First-principles data

r2SCAN+rVV10 predicts that Br-adsorbed Ir(111) (θ = 11.8 Br/nm², initially adsorbate-free surface) (0.76 nm² surface cell) (remark: a rebuilt layer, which a real surface needn't reach; from a provisional projection) has an initial-state average ICOHP of the back bonds to Ir left unbroken, for surface Ir that gains 1 added Br neighbors of -1.53 eV and a final-state average ICOHP of the unbroken back bonds to Ir of surface Ir atoms having 1 added Br neighbors of -1.51 eV.